Simulation summary

Compound & Symmetry & Case & Method & Remark & Result \\
\hline
Ti2NbN3 & Immm & -1% biaxial strain in the (010) plane & r2SCAN & - & unit-cell parameter a 3.001 Å; unit-cell edge length b 4.319 Å; unit-cell edge length c 9.059 Å; volumetric mass density 6.524 g/cm³; nearest-neighbor distance averaged over all atoms 2.105 Å; distance from nitrogen to the closest atom in its first coordination shell 2.088 Å \\
Be$_{2}$Zn$_{2}$STe$_{3}$ & Pmm2 & - & LDA & - & effective mass of electrons 0.18 m_0 \\
Pb$_{5}$Cd$_{2}$Se$_{2}$Te$_{5}$ & R3m & - & HSE06 & - & calculated band gap 0.7 eV \\
Mg$_{2}$HfGeO$_{6}$ & R3 & +2.4% uniaxial deformation along [0001] & PBEsol & - & calculated E$_{g}$^dir 3.956 eV \\
BaCu2InSe3S & Cm & - & PBEsol & - & average volume per atom 24 A^3/atom \\
U$_{2}$Cu$_{4}$Bi$_{5}$ & I4/mmm & - & PBEsol & not the ground state & average volume per atom 22 A^3/atom \\
UAu2 & Cmmm & - & rev-vdW-DF2 & - & magnetization M 0.0 μ_B/atom \\
LiNaPb2Cl6 & R3 & R3 order with 12% unlike pairs & r2SCAN & - & average volume per atom 27 A^3/atom \\
BaAg2CuF8 & I-4 & - & PBEsol+DMFT & - & maximum long-time d-shell magnetic moment in the paramagnetic phase 0.980 μ_B; maximum equal-time d-shell moment 0.993 μ_B \\
AuInGeSe$_{4}$ & I-4 & - & GAM & - & effective mass of electrons 0.10 m_0 \\
Al$_{2}$Se$_{3}$ (aluminum selenide) & Pna2$_{1}$ & -1.6% uniaxial deformation along [100] & r2SCAN & - & longest Se bond length in the first coordination shell 3.182 Å; ⟨ε$_{⊥}$⟩ 0.248 % \\
SrCaMgSi$_{7}$ & P-4m2 & - & PET-OMat-S (machine-learned potential) & - & average volume per atom 20 A^3/atom \\
MgHf4TiNi6 & Imm2 & - & PBEsol & - & average volume per atom 15 A^3/atom \\
Co$_{4}$PdPt$_{3}$ & Cm & sheared by +1.5% between the [100] and [010] axes & r2SCAN & - & magnetization M 1.2 μ_B/atom \\
Pt$_{5}$Ag$_{3}$ & Amm2 & under biaxial strain of +1% in the (001) plane & EAM (force field) & - & E(ε) − E(0) 2.614 meV per atom; mean in-plane normal stress in the tension-positive convention 2.757 GPa \\
ErMg$_3$Te$_4$ & Cmmm & - & PBEsol & - & DOS near E$_{F}$ (about ±0.2 eV) 1.101 states/eV per atom; near-E$_{F}$ spin polarization -91.67 %; highest spin moment of any atom 2.304 μ_B \\